crystal, symmetry, theory, remark, result, experiment
CoAgAs, P21/c, r2SCAN+rVV10, -, maximum magnetic moment on an individual atom 0.36 μB; Js 0.05 T; magnitude of the spin polarisation of the Fermi-level density of states 30 %, -
PtScO4, I41md, r²SCAN, -, maximum magnetic moment on an individual atom 0.30 μB; Js 0.17 T; magnitude of the spin polarisation of the Fermi-level density of states 97 %; energy gain of the FM state over the most stable alternative spin configuration 18.1 meV per magnetic atom, -
TlFeO3, R3m, r²SCAN, -, maximum magnetic moment on an individual atom 3.70 μB; Js 0.00 T; energy gain of the FM state over the most stable alternative spin configuration -238 meV per magnetic atom, -
Sc2IrO5, Cmcm, r²SCAN, the magnetic order is undecided, maximum magnetic moment on an individual atom 0.24 μB; Js 0.06 T; magnitude of the spin polarisation of the Fermi-level density of states 57 %; energy gain of the FM state over the most stable alternative spin configuration 1 meV per magnetic atom, -
FePd6AlB, P4/n, r²SCAN, -, maximum magnetic moment on an individual atom 3.54 μB; Js 0.00 T; magnitude of the spin polarisation of the Fermi-level density of states 0.00 %; energy gain of the FM state over the most stable alternative spin configuration -11 meV per magnetic atom, -
Y2Co5Cu2, R-3m, r²SCAN, -, maximum magnetic moment on an individual atom 1.67 μB; Js 0.57 T; magnitude of the spin polarisation of the Fermi-level density of states 38 %; energy gain of the FM state over the most stable alternative spin configuration 10.6 meV per magnetic atom, -
Y3B, Cmcm, r²SCAN, the magnetic order is undecided, maximum magnetic moment on an individual atom 0.46 μB; Js 0.19 T; magnitude of the spin polarisation of the Fermi-level density of states 4 %; energy gain of the FM state over the most stable alternative spin configuration 1 meV per magnetic atom, -
RhVS4, P1, r2SCAN+rVV10, -, maximum magnetic moment on an individual atom 1.76 μB; Js 0.00 T; magnitude of the spin polarisation of the Fermi-level density of states 0.00 %; energy gain of the FM state over the most stable alternative spin configuration -11 meV per magnetic atom, -
TlCuFe2Se2S2, Pm, r²SCAN, -, maximum magnetic moment on an individual atom 3.34 μB; Js 0.00 T; energy gain of the FM state over the most stable alternative spin configuration -425.8 meV per magnetic atom, -
Cu2Mg3MnV4O16, C2/m, r2SCAN+U, the magnetic order is undecided, maximum magnetic moment on an individual atom 4.10 μB; Js 0.12 T; energy gain of the FM state over the most stable alternative spin configuration -21 meV per magnetic atom, -
Ca2Cu5Co4AuGe4O24, P2/m, r²SCAN, -, maximum magnetic moment on an individual atom 0.64 μB; Js 0.06 T; energy gain of the FM state over the most stable alternative spin configuration 17 meV per magnetic atom, -
CrWF7, C2/c, r2SCAN+U+rVV10, -, maximum magnetic moment on an individual atom 2.39 μB; Js 0.00 T; energy gain of the FM state over the most stable alternative spin configuration -5 meV per magnetic atom, -
ScCr2As2, P4/nmm, r2SCAN+rVV10, the magnetic order is undecided, maximum magnetic moment on an individual atom 3.38 μB; Js 0.00 T; magnitude of the spin polarisation of the Fermi-level density of states 0.00 %, -
VAl4C4, P21/m, r²SCAN, the magnetic order is undecided, maximum magnetic moment on an individual atom 0.98 μB; Js 0.12 T; magnitude of the spin polarisation of the Fermi-level density of states 72 %, -
CaMn3Ge, I4/mmm, r²SCAN, the magnetic order is undecided, maximum magnetic moment on an individual atom 3.91 μB; Js 0.00 T; magnitude of the spin polarisation of the Fermi-level density of states 0.00 %; energy gain of the FM state over the most stable alternative spin configuration -177 meV per magnetic atom, -
NiPt2, Immm, r²SCAN, -, maximum magnetic moment on an individual atom 1.00 μB; Js 0.48 T; magnitude of the spin polarisation of the Fermi-level density of states 52 %; energy gain of the FM state over the most stable alternative spin configuration 42 meV per magnetic atom, -
FeNiAs2, P21/m, r²SCAN, -, maximum magnetic moment on an individual atom 2.18 μB; Js 0.00 T; magnitude of the spin polarisation of the Fermi-level density of states 0.00 %; energy gain of the FM state over the most stable alternative spin configuration -44 meV per magnetic atom, -
LiBaLa5Mo2Tc3O18, P1, HSE, -, maximum magnetic moment on an individual atom 1.65 μB; Js 0.09 T; energy gain of the FM state over the most stable alternative spin configuration -198 meV per magnetic atom, -
Th2PaAuAs2, P-3m1, r2SCAN+rVV10, the magnetic order is undecided, maximum magnetic moment on an individual atom 0.57 μB; Js 0.00 T; magnitude of the spin polarisation of the Fermi-level density of states 0.00 %; energy gain of the FM state over the most stable alternative spin configuration -4 meV per magnetic atom, -
Mn3Co8Si5, Pm-3m, r²SCAN, -, maximum magnetic moment on an individual atom 3.19 μB; Js 1.15 T; magnitude of the spin polarisation of the Fermi-level density of states 100 %; energy gain of the FM state over the most stable alternative spin configuration 90 meV per magnetic atom, -
CaCu3Ni2W2O12, Pn-3, r2SCAN+U, -, maximum magnetic moment on an individual atom 1.71 μB; Js 0.00 T; energy gain of the FM state over the most stable alternative spin configuration -2 meV per magnetic atom, -
Nb2V10Au3Hg, Fmm2, r²SCAN, the magnetic order is undecided, maximum magnetic moment on an individual atom 1.53 μB; Js 0.00 T; magnitude of the spin polarisation of the Fermi-level density of states 0.00 %; energy gain of the FM state over the most stable alternative spin configuration -85 meV per magnetic atom, -
nickel ferrite (NiFe2O4), Imma, r2SCAN+U, -, maximum magnetic moment on an individual atom 3.93 μB; Js 0.00 T; energy gain of the FM state over the most stable alternative spin configuration -191 meV per magnetic atom, "NiFe2O4 (inverse spinel, Fd-3m): ordered moment 4.86 μB (for Fe, tetrahedral A site, neutron diffraction); NiFe2O4 (spinel, Fd-3m): saturation magnetisation 0.34 T (saturation)"
MnZrSe3, R3c, r2SCAN+rVV10, -, maximum magnetic moment on an individual atom 4.28 μB; Js 0.00 T; energy gain of the FM state over the most stable alternative spin configuration -72 meV per magnetic atom, -
RbLaReTcO6, C2/m, HSE, -, maximum magnetic moment on an individual atom 1.48 μB; Js 0.00 T; energy gain of the FM state over the most stable alternative spin configuration -389 meV per magnetic atom, -
FeAl3N4, P-42m, r²SCAN, -, maximum magnetic moment on an individual atom 3.34 μB; Js 0.00 T, -
Ca5Bi3, P63/mcm, r2SCAN+rVV10, the magnetic order is undecided, maximum magnetic moment on an individual atom 0.07 μB; Js 0.04 T; magnitude of the spin polarisation of the Fermi-level density of states 20 %, -
Y2CuHfO6, C2/c, r²SCAN, -, maximum magnetic moment on an individual atom 0.51 μB; Js 0.00 T; energy gain of the FM state over the most stable alternative spin configuration -96.7 meV per magnetic atom, -
Ba2Sm2ZnMn2FeO10, P-4m2, r2SCANh, 4f moments left out, maximum magnetic moment on an individual atom 3.85 μB; Js 0.00 T, -
Ba2NiCoN2, C2/m, r²SCAN, -, maximum magnetic moment on an individual atom 1.59 μB; Js 0.00 T; magnitude of the spin polarisation of the Fermi-level density of states 0.00 %; energy gain of the FM state over the most stable alternative spin configuration -7 meV per magnetic atom, -
Cr3Ni3Pd, P4/mmm, r²SCAN, the magnetic order is undecided, maximum magnetic moment on an individual atom 2.84 μB; Js 0.13 T; magnitude of the spin polarisation of the Fermi-level density of states 23 %; energy gain of the FM state over the most stable alternative spin configuration -290 meV per magnetic atom, -
YVI5, C2/m, r2SCAN+U+rVV10, the magnetic order is undecided, maximum magnetic moment on an individual atom 2.68 μB; Js 0.00 T; energy gain of the FM state over the most stable alternative spin configuration 0.0 meV per magnetic atom, -